Calculated properties

4H-SiC (space group P6_3mc, #186), Pt(Si) center, 4H polytype, charge +1, spin 1/2, on the hexagonal site of Si, about Cs symmetry, nucleus: C with 3 Si at 1.88 to 1.91 Å and 1 Pt at 2.01 Å, 2.01 Å from the atom with the most spin, mean of 2 alike | PBEsol on HSE06 geometries | ¹³C Fermi contact term a 3.66 MHz | b(¹³C) (where A∥ = a + 2b) 7.55 MHz | atomic spin population (Voronoi partitioning) 0.078 electrons